r2SCAN+D3(BJ) predicts that LiSe8 (C2/m) has a lowest optical phonon at the zone centre (negative if imaginary) of -25.63 cm⁻¹.
PBEsol predicts that Cs1 Ga1 H1 Sb1 (P3m1, no. 156) has a lowest optical phonon at the zone centre (negative if imaginary) of 63.06 cm⁻¹.
r2SCAN gives Cd1 Ga4 P4 Se1 (R3m, no. 160) (-1% [0001] uniaxial strain) a lowest optical phonon at the zone centre (negative if imaginary) of 36.42 cm⁻¹, a mean electronic relative permittivity of 8.986 and a long-wavelength refractive index (mean over directions) of 2.998.
MACE-MPA-0 (machine-learned potential) predicts that CaRhCoP2 (I-4m2) has a lowest optical phonon at the zone centre (negative if imaginary) of 115.1 cm⁻¹.
PBEsol gives InTiAl2Sb4 (I-4) a lowest optical phonon at the zone centre (negative if imaginary) of 41.04 cm⁻¹.
HSE06 predicts that ZrMg2Ga (I4/mmm) (on the lattice of ZrIn2Ga) has a lowest optical phonon at the zone centre (negative if imaginary) of 117.1 cm⁻¹.
LDA gives wurtzite BeO ((10-10) plane strained biaxially by -1%) a lowest optical phonon at the zone centre (negative if imaginary) of 330.2 cm⁻¹, a mean electronic relative permittivity of 3.098 and a long-wavelength refractive index (mean over directions) of 1.760. Experiment gives unstrained BeO (P63mc) an electronic permittivity of 2.95 (square of refractive index). Experiment gives unstrained BeO (hexagonal, P63mc) a refractive index of 1.72 (at 589 nm).
HSE06 gives Al2 Lu1 N3 (Imm2, no. 44) a lowest optical phonon at the zone centre (negative if imaginary) of 161.5 cm⁻¹.
PBEsol gives ordered Sr0.5Ca0.5O (P4/mmm, no. 123) a lowest optical phonon at the zone centre (negative if imaginary) of 139.6 cm⁻¹.
r2SCAN gives Rh1 V2 (Fd-3m, no. 227) (in the unit cell of Fe2Rh) a lowest optical phonon at the zone centre (negative if imaginary) of 138.8 cm⁻¹.
r2SCAN gives Hg1 Si1 Sr1 (P63/mmc, no. 194) (+2.4% [0001] uniaxial strain) a lowest optical phonon at the zone centre (negative if imaginary) of 49.35 cm⁻¹.
PBEsol gives Zr2InN (P63/mmc) a lowest optical phonon at the zone centre (negative if imaginary) of 66.10 cm⁻¹.
SevenNet-0 (machine-learned potential) gives Na2 O2 Zn1 (I4/mmm, no. 139) a lowest optical phonon at the zone centre (negative if imaginary) of 82.94 cm⁻¹.
PBEsol predicts that La2Cu (P-3m1) has a lowest optical phonon at the zone centre (negative if imaginary) of 53.10 cm⁻¹.
PET-OMat-S (machine-learned potential) predicts that In2 N1 (I41/amd, no. 141) has a lowest optical phonon at the zone centre (negative if imaginary) of -169.6 cm⁻¹.
r2SCAN gives CaGeO3 (Pm-3m) (on the lattice of CaSiO3) a lowest optical phonon at the zone centre (negative if imaginary) of 226.8 cm⁻¹, a mean electronic relative permittivity of 3.706, a long-wavelength refractive index (mean over directions) of 1.925 and a birefringence (extraordinary less ordinary index) of 0.000.